DFT results

formula  space group  method  result
MnRb2SiS4  Fddd  r2SCAN+rVV10  E(VB) − E(VB−1) in the spin channel of the valence-band maximum 0.00 eV
3R-NbS2  -  r2SCAN+rVV10  E(VB) − E(VB−1) in the spin channel of the valence-band maximum 0.29 eV
USr2Rb3O6  C2/m  r2SCAN+U  E(VB) − E(VB−1) in the spin channel of the valence-band maximum 1.46 eV; E_VBM − E_VBM(opposite spin) 1.40 eV
USrBr6  C2/c  r2SCAN+rVV10  E(VB) − E(VB−1) in the spin channel of the valence-band maximum 0.00 eV; E_VBM − E_VBM(opposite spin) 1.36 eV
PaCrRa2O6  Fm-3m  r2SCAN+U  E(VB) − E(VB−1) in the spin channel of the valence-band maximum 0.25 eV
Pt2PdFeO6  Cmmm  r2SCAN+U  E(VB) − E(VB−1) in the spin channel of the valence-band maximum 0.20 eV
SnMnBaS4  Fdd2  r2SCAN+rVV10  E(VB) − E(VB−1) in the spin channel of the valence-band maximum 0.00 eV
Ba3CuPu2O9  C2/m  r2SCAN  E(VB) − E(VB−1) in the spin channel of the valence-band maximum 0.09 eV